First-principles data

According to DFT-r2SCAN, Pt₄Mn₂P (I4/mmm) has a r.m.s. velocity on the Fermi surface of 6.10 10⁵ m/s.